Within r2SCAN, CaMg5Sr6 (space group Cmmm) is found to have a shortest Sr–Mg bond length of 3.58 Å and a shortest Sr–Ca bond length of 3.79 Å. Within r2SCAN, La2Ni4Sb3Zn (space group P-4m2) is found to have a shortest Ni–Sb bond length of 2.50 Å, a shortest Ni–Zn bond length of 2.50 Å and a shortest La–Ni bond length of 3.30 Å. Within r2SCAN+rVV10, C4H16CaCl2N8O4 (space group P2_1/c) is found to have a shortest N–H bond length of 1.01 Å, a shortest C–O bond length of 1.26 Å, a shortest Ca–O bond length of 2.29 Å and a shortest H–Cl bond length of 2.37 Å. Co3CrNi4 (space group I4/mmm) was studied in r2SCAN, where its minimum Co–Co interatomic distance equals 2.45 Å, its shortest Cr–Co bond length equals 2.45 Å and its minimum Ni–Ni interatomic distance equals 2.45 Å. Within r2SCAN, Nb3MoS6 (space group P6322) is found to have a shortest Mo–S bond length of 2.44 Å and a shortest Nb–S bond length of 2.48 Å. Within r2SCAN, Au6Ba2BiZn (space group C2/m) is found to have a shortest Au–Zn bond length of 2.56 Å, a shortest Au–Bi bond length of 2.96 Å and a shortest Ba–Au bond length of 3.37 Å. Na2O7V3 (space group P-3) was studied in r2SCAN+U, where its shortest V–O bond length equals 1.63 Å and its shortest Na–O bond length equals 2.33 Å. Within r2SCAN, CoTaTi (space group Fddd) is found to have a minimum Co–Co interatomic distance of 2.48 Å, a shortest Ti–Co bond length of 2.52 Å and a shortest Ta–Co bond length of 2.57 Å. Within r2SCAN+rVV10, C22H22I8N4S4 (space group P-1) is found to have a shortest C–H bond length of 1.08 Å, a shortest H–N bond length of 1.10 Å, a shortest C–N bond length of 1.33 Å, a shortest C–S bond length of 1.75 Å and a minimum I–I interatomic distance of 2.80 Å. Rh2Zn5 (space group Pbam) was studied in r2SCAN, where its minimum Zn–Zn interatomic distance equals 2.45 Å and its shortest Rh–Zn bond length equals 2.54 Å. AlHf2Ir3 (space group P6_3/mmc) was studied in r2SCAN, where its shortest Ir–Al bond length equals 2.51 Å and its shortest Hf–Ir bond length equals 2.84 Å. Ga7La2Pt (space group P-4m2) was studied in r2SCAN, where its minimum Ga–Ga interatomic distance equals 2.50 Å, its shortest Pt–Ga bond length equals 2.55 Å and its shortest La–Ga bond length equals 3.34 Å. Within r2SCAN, Ba2Mg5Zn12 (space group R-3m) is found to have a minimum Zn–Zn interatomic distance of 2.63 Å, a shortest Mg–Zn bond length of 2.76 Å, a minimum Mg–Mg interatomic distance of 2.84 Å and a shortest Ba–Zn bond length of 3.44 Å. Within r2SCAN, Ga4Pd3SiSr2 (space group P-4m2) is found to have a shortest Pd–Ga bond length of 2.55 Å, a shortest Ga–Si bond length of 2.58 Å and a shortest Sr–Ga bond length of 3.29 Å. Mn2O9V (space group P2_1) was studied in r2SCAN+U+rVV10, where its shortest Mn–O bond length equals 1.56 Å and its shortest V–O bond length equals 1.56 Å. Within r2SCAN, AlMn5 (space group Cmmm) is found to have a minimum Mn–Mn interatomic distance of 2.63 Å and a shortest Mn–Al bond length of 2.67 Å.